First-principles data

Compound	Symmetry	Case	Method	Remark	Result	lab value
NaLiCa2AsP	Pm	2 + 2 superlattice	PET-OMat-S (machine-learned potential)	-	V/N 25.4 Å^3/atom	-
ScTiO	P4/nmm, no. 129	-	MACE-MPA-0 (machine-learned potential)	-	elastic modulus C44 63.97 GPa; polycrystalline Poisson's ratio ν (Hill average) 0.288; longitudinal sound velocity vl (polycrystalline) 6.633 km s⁻¹; polycrystalline transverse sound velocity 3.619 km s⁻¹; θD from elastic constants 508.2 K	-
TaAu	P4/nmm	+1.2% uniaxial strain along [100]	SCAN	-	electronic density of states near the Fermi level (within about 0.2 eV) 0.713 states/eV per atom; ⟨vF⟩ 5.491 10⁵ m/s	-
barium metatantalate	P-31m, no. 162	-	GGA-PBEsol	-	bulk elastic modulus 96 GPa	-
Ir3Ge	I4/mcm	-	r²SCAN	-	formation enthalpy -0.09 eV/atom	-
NiCuAg3	Cm, no. 8	-	r²SCAN	-	mass per unit volume 10.06 g/cm³; mean nearest-neighbour distance 2.677 Å; unit cell dimension a 8.677 Å; b-axis lattice constant 3.873 Å; c lattice constant 6.082 Å; angle between the a and c axes of the conventional cell 134.0 degrees	-
zirconium chloride	I-42m, no. 121	at 4 gigapascals	HSE06+D3	-	unit cell dimension a 5.031 Å; c lattice constant 10.13 Å; mass per unit volume 3.018 g/cm³; mean nearest-neighbour distance 2.302 Å; minimum distance from Cl to its nearest neighbors 2.302 Å; longest Cl bond length in the first coordination shell 2.302 Å	ZrCl4 (monoclinic, P2/c) at ambient pressure: density = 2.803 g/cm³ (288 K)
MgPtCu4	F-43m, no. 216	-	LDA	-	electronic density of states near the Fermi level (within about 0.2 eV) 0.354 states/eV per atom	-
Y4VP2Se	P2/m, no. 10	-	AM05	-	magnetic moment 0.49 μB/atom	-
Ag2CuSn	P4/mmm, no. 123	-	GGA-PBEsol	-	elastic modulus C13 88.53 GPa; elastic modulus C33 142.3 GPa; elastic modulus C44 31.93 GPa; intraband plasma frequency ωp (isotropic average) 8.090 eV; unscreened plasma energy in the basal plane 8.095 eV; Drude ħω_p (c-axis component) 8.080 eV	-
La3Ga	I4/mmm, no. 139	-	PET-OMAD-S (machine-learned potential)	-	elastic modulus C44 13.63 GPa; polycrystalline Poisson's ratio ν (Hill average) 0.325; longitudinal sound velocity vl (polycrystalline) 2.990 km s⁻¹; polycrystalline transverse sound velocity 1.521 km s⁻¹; θD from elastic constants 166.8 K	-
La2Ir	P-3m1, no. 164	-	rev-vdW-DF2	without LO-TO splitting	maximum zone-center phonon frequency (no LO-TO splitting) 137 cm⁻¹	-